Formula & Case & Functional & Remark & Result \\
\hline
amorphous gallium zinc oxide with an atomic Ga:Zn ratio of 2:1 & O atom (bonded to 2 Ga and 1 Zn; 3.20 Å from the defect) at interstitial H (charge -1; as a hydroxyl; nearest metals Zn at 2.3 Å, Ga at 2.5 Å, Ga at 3.1 Å, Zn at 3.4 Å and Ga at 3.4 Å) & LAK on r2SCAN geometries & such values missed their lab check; a learned potential made the glass; metals trap two of the electrons & C_Q(¹⁷O) 4.80 MHz \\
amorphous indium gallium oxide with an atomic In:Ga ratio of 1:1 & O atom (bonded to 1 In and 2 Ga; 3.26 Å from the defect) at an O vacancy (charge 0; the missing O was bonded to 3 In and 1 Ga; nearest metals In at 1.7 Å, In at 2.0 Å, In at 2.4 Å, Ga at 2.4 Å and Ga at 3.4 Å) & DFT-r2SCAN & such values missed their lab check; a learned potential made the glass & C_Q(¹⁷O) 3.60 MHz; EFG asymmetry parameter η 0.85 \\
amorphous In-Ga-Zn oxide (In:Ga:Zn = 3:1:2) & O atom (bonded to 3 In and 1 Ga; to 2 In and 1 Ga without the defect; 2.28 Å from the defect) at interstitial H (charge -1; as H on metal; nearest metals Ga at 1.7 Å, In at 1.9 Å, In at 2.3 Å, Zn at 3.2 Å and Ga at 3.5 Å) & DFT-r2SCAN & such values missed their lab check; a learned potential made the glass; usually not the lowest form at this charge & C_Q(¹⁷O) 2.63 MHz; EFG asymmetry parameter η 0.57 \\
amorphous oxide with a metal composition of In:Ga:Zn = 1:1:4 & O atom (bonded to 1 In and 2 Zn; 2.95 Å from the defect) at interstitial H (charge -1; as a hydroxyl; nearest metals Zn at 2.5 Å, In at 2.6 Å, Zn at 2.9 Å, In at 2.9 Å and Zn at 3.4 Å) & HSE06 on r2SCAN geometries & such values missed their lab check; a learned potential made the glass; metals trap two of the electrons, and in HSE06 such forms are almost never as stable as charge +1; includes a lasting rearrangement of the glass & C_Q(¹⁷O) 5.22 MHz \\